Simulation summary

When Li₂Sr₂BN₃ (No. 166) is calculated with r2SCAN+rVV10, the magnetic moment is 0.00 μB per atom.
When CsCl-type LiAg is calculated with r2SCAN, the magnetic moment is 0.00 μB per atom.
We ran r2SCAN on Nd₂CrN₂S (No. 59) (remark: 4f moments left out) and found that its magnetic moment is 0.00 μB per atom.
We ran r2SCAN+rVV10 on CsLuF4 (P-3m1) and found that its magnetic moment is 0.00 μB per atom.